We ran PET-OMat-S (machine-learned potential) on trigonal CrHf2N4Ti [P-3m1] (2 + 2 superlattice) and found that its volume per atom is 10.9 Å³/atom.